Task: estimate the r²SCAN result for Hf3CrAl2C2 (space group P3m1).
Answer: D(E) averaged from about 0.4 eV below to about 0.4 eV above EF 0.342 states/eV per atom, spin polarization near the Fermi level 12.58 % and largest local magnetic moment (spin contribution) 2.133 Bohr magnetons

Q: What does GGA-PBEsol give for Ga2AlPAs2(0 1 0) surface (space group Imm2) (11.9 Å film)?
A: The ionisation energy is 5.16 eV.

Task: estimate the r²SCAN+D3(BJ)-ATM result for TiNb4(1 1 0) surface (space group C2/m) (13.0 Å film).
Answer: electron work function 4.01 eV

Q: What does r²SCAN give for Cs2AsF5(1 0 0) surface (space group I4mm) (9.9 Å film)?
A: The surface formation energy is 0.19 J/m^2.

Q: What does r²SCAN give for neutral antisite Hf on the Mg sublattice (Hf_Mg) in MgHfO3 (magnesium hafnate) (space group R-3) (40-atom cell, from the pure elements)?
A: The formation enthalpy is 2.49 eV.

Q: What does r²SCAN-L give for CaPdAuAl2 (space group Fmm2)?
A: The mean atomic volume is 19.7 Å3/atom.

Q: What does r²SCAN give for the (010) surface of InMnF3 (space group Ama2) (13.5 Å film) (remark: not the ground state)?
A: The total magnetic moment per atom is 1.00 μB/atom.

Q: What does GGA-PBEsol give for a neutral Ni interstitial (Ni_i) in NiSn2 (space group Fm-3m) (24-atom cell)?
A: The D(E) averaged from about 0.4 eV below to about 0.4 eV above EF is 0.436 states/eV per atom.

Q: What does r²SCAN+SOC give for a neutral Hf-on-Y antisite in Y2HfIr3 (space group P4/mmm) (24-atom cell)?
A: The D(E) averaged from about 0.4 eV below to about 0.4 eV above EF is 0.515 states/eV per atom.

Q: What does HSE give for Zn at the Ga position (Zn_Ga) in In3GaP2Sb2 (space group P1) (1 in 4)?
A: The calculated max. energy gap near EF is 0.251 eV and the calculated energy of the lowest unoccupied state relative to the highest occupied state is 0.000 eV.

Q: What does r²SCAN+rVV10 give for Hf2CoNi6 (space group C2/m) (remark: doubtful: it includes the strain energy of another functional's geometry)?
A: The formation energy is -0.39 eV per atom.

Q: What does Stillinger-Weber (force field) give for Cd4SeS3 (space group P-43m)?
A: The energy of mixing ΔE_mix (reference states: CdS and CdSe, both in space group F-43m) is 4.061 meV per atom.